- Ag2 Al1 [P-62m, No. 189], Ag_Al^0 (site 2 of 2), 27-site supercell, μ_Al at the Al-rich limit: HSE06 (remark: doubtful: it includes the strain energy of another functional's geometry) E_form -0.05 eV
- Ba1 Pd1 Zn2(001) slab [Cmcm, No. 63], 7.6 Å thick film: LDA density of states N(E) averaged over approximately E_F ± 0.2 eV 0.432 states/eV per atom
- tungstic oxide [P-421m, No. 113], Sn_W, 1 out of 8: PBEsol (remark: doubtful: the moment doesn't fit the electron count, so bands are partly filled on this k-mesh) total spin moment per cell 0.863 μB, largest local magnetic moment (spin contribution) 0.070 μB
- Hf1 Mo1 N6 Zr4 [Pm, No. 6]: rev-vdW-DF2 (remark: doubtful: it includes the strain energy of another functional's geometry) mixing energy relative to HfZr2N3 and MoZr2N3 in the P21/m structure -0.527 meV atom⁻¹
- Co1 Rh8(100) slab [I4/mmm, No. 139], 8.0 Å thick film: HSE06 (remark: not the ground state) computed band-gap energy 0.00 eV
- Ca1 Pb4 Se1 Te4 [I4/m, No. 87]: SG4 (remark: doubtful: it includes the strain energy of another functional's geometry) mixing energy relative to CaPb4Te5 and CaPb4Se5 in the I4/m structure 8.904 meV atom⁻¹
- ordered W0.5Mo0.5, (111) slab, ~7 Å thick: PBEsol+DMFT highest long-lived on-site d-electron moment in the paramagnetic (PM) phase 0.096 μB, maximum instantaneous local moment of a d shell 1.756 μB, quasiparticle mass enhancement factor m*/m_b 1.054
- lanthanum, (0001) slab, thickness ≈ 15 Å, Ce substituted for the outermost La: LDA density of states N(E) averaged over approximately E_F ± 0.2 eV 4.006 states/eV per atom, spin polarisation in the vicinity of the Fermi level 37.25 %, largest local magnetic moment (spin contribution) 0.751 μB
- Pb3 S4 Sn1(010) slab [P21/m, No. 11], 4.1 Å thick film: HSE06 ionisation energy 5.21 eV
- Y4RuPt3 [P4/mmm], neutral Ru-on-Y antisite (14-fold site), 32-atom cell, from the pure elements: vdW-DF2 (remark: doubtful: it includes the strain energy of another functional's geometry) E_form 2.89 eV
- Cr1 Ta5(100) slab [Cmmm, No. 65], 9.2 Å thick film: r²SCAN+rVV10 surface energy σ 2.83 J/m²
- Co1 In1 Ir1 Sc1(110) slab [F-43m, No. 216], 4.4 Å thick film: vdW-DF net magnetic moment μ 0.18 μB/atom
- C1 Hf1 N2 Zr2 [I4/mmm, No. 139], O_C, 1 out of 5: AM05 density of states N(E) averaged over approximately E_F ± 0.4 eV 0.300 states/eV per atom
- Rh3 Sc1 Y2 [Cmmm, No. 65]: r2SCAN average volume per atom 18.8 Å^3/atom
- Cd2 Mg1 Se3(110) slab [C2/m, No. 12], 11.2 Å thick film: HSE06 surface energy σ 0.39 J/m²
- rhombohedral vanadium trioxide, Br_O, 1 out of 24: HSE06 (remark: doubtful: the cell isn't fully relaxed) density of states N(E) averaged over approximately E_F ± 0.4 eV 0.052 states/eV per atom, spin polarisation in the vicinity of the Fermi level 100 %, total spin moment per cell 33 μB, largest local magnetic moment (spin contribution) 1.776 μB
- Hf1 Se6 Ta1 Ti1 [P3m1, No. 156]: r²SCAN+D3(BJ) density of states N(E) averaged over approximately E_F ± 0.4 eV 0.320 states/eV per atom
- As3 In6 P2 Sb1 [P-4m2, No. 115]: HISS computed largest gap near E_F 0.839 eV, computed energy separation between the highest filled and lowest empty states 0.839 eV
- Pd1 Sn1 Ti6 [Pm-3, No. 200], Ti_Sn^0, pure-element reservoirs, 32-atom supercell: optB88-vdW (remark: doubtful: it includes the strain energy of another functional's geometry) E_form 1.01 eV
- β-zinc diphosphide [P21/c, No. 14]: r²SCAN+D3(BJ) heat of formation -0.31 eV per atom [experiment: ZnP2 (phase not stated): formation enthalpy -101.7 kJ/mol (298 K)]
- Ga1 Pd6 Zr1 [P4/mmm, No. 123], Cu_Pd (next to 2 Ga, 8 Pd and 2 Zr), 1 out of 24: r2SCAN unit cell dimension a 3.953 Å, lattice parameter c 7.809 Å, doped-site bond distance d_avg, averaged over the 12 nearest neighbours 2.752 Å, ΔV_atom/V_atom -0.584 %
- GaI2 [C2/m], neutral Cu interstitial, 24-atom cell: rVV10 largest host-atom relaxation distance 1.020 Å
- Cd1 K1 Li1 O2 [C2/m, No. 12]: HSE06 mean interatomic distance between potassium and its 15 nearest neighbouring atoms 3.165 Å
- Ir2 Mg2 Si1 [P4/mbm, No. 127]: HSE06 computed band-gap energy 0.00 eV